Calculated properties

Crystal, System, Theory, Remark, Transition-state energy referenced to the reactants at infinite separation [eV], Energy barrier with respect to the adsorbed state [eV]
amorphous SiO2 with 4.1 OH per nm², "reaction O-H* + Ru(dmbd)(CO)3 → O-Ru(CO)3(dmbd·H)* (Ru(dmbd)(CO)3 = tricarbonyl(2,3-dimethylbutadiene)ruthenium) at a full inhibitor layer of trimethoxy(propyl)silane (bound by Si(nPr)(OMe)3 + H* → SiC5H13O2* + CH4O; 2.8 per nm²), less one molecule per cell,, 1.45 nm² cell", rev-vdW-DF2//r²SCAN+rVV10, not checked against measurements; an unconfirmed saddle; one patch of a glass that a learned potential made; the slab has a lower form, 1.29, 2.15